Computed values

Within ωB97M(2) with measured sublimation enthalpies, the reaction Co(acac)2(g) + 9/5 SiH4(g) → Co(s) + 9/5 SiH3OC(CH3)(CHC(CH3)(O))(g) + 1/5 CO2(g) + 4/5 CH4(g) (acac: acetylacetonate) (remark: the same calculation in ωB97M-V missed its lab check) is found to have an enthalpy change of the reaction at 298 K of -1.20 eV.
Within CCSD(T) with measured sublimation enthalpies, the conversion of gaseous NiCl2 + SiH4 into solid Ni and gaseous SiCl2 + 2 H2 is found to have an enthalpy change of the reaction at 298 K of -1.21 eV.
Within CCSD(T) with measured sublimation enthalpies, the reaction 1/3 [CuCl]3(g) + 1/2 SiH4(g) → Cu(s) + 1/2 SiCl2(g) + H2(g) is found to have an enthalpy change of the reaction at 298 K of 0.09 eV.
the reaction Co(acac)2(g) + Si2H6(g) → CoSi2(s) + 2 CH3CCH(g) + 2 HCHO(g) + 2 CO(g) + 4 H2(g) (acac: acetylacetonate) was studied in ωB97M-V with measured sublimation enthalpies and rev-vdW-DF2's formation energy of the solid (remark: this method missed its lab check), where its enthalpy change of the reaction at 298 K equals 5.43 eV.